Computed values

With GGA-PBEsol, we obtain for Sb at the Te position (Sb_{Te}) (site 2 of 2) in a sheet of ordered GeTe₀.₇₅Se₀.₂₅ (x_Sb = 8.33%) a workfunction of 4.38 eV. With WC, we obtain for a (010) film of HfWO4 (about 10 Å thick ({110} on the underlying tetragonal axes), with S for the outermost O) a workfunction of 4.25 eV.